Within hybrid DFT (HSE06), Ni2SeS (P3m1, No. 156) is found to have a computed electronic band gap of 0.00 eV.
Within DFT (r2SCAN), Mg6Sn5Bi (Immm, No. 71) is found to have a mean atoms-in-molecules (AIM) charge on Mg of 1.46 e, a mean atoms-in-molecules (AIM) charge on Sn of -1.45 e and a mean atoms-in-molecules (AIM) charge on Bi of -1.50 e.
HoZnAsO (P4/nmm, No. 129) was studied in DFT (r2SCAN), where its shortest Ho–O distance equals 2.23 Å and its shortest Zn–As distance equals 2.53 Å.
Within DFT (r2SCAN), AgCrTiS4 (P2/m, No. 10) is found to have an elastic modulus c44 of 5.0 GPa, an elastic modulus c55 of 12.4 GPa, an elastic modulus c66 of 43.0 GPa, an elastic modulus c15 of 0.1 GPa, an elastic modulus c25 of -3.1 GPa and an elastic modulus c35 of -5.3 GPa.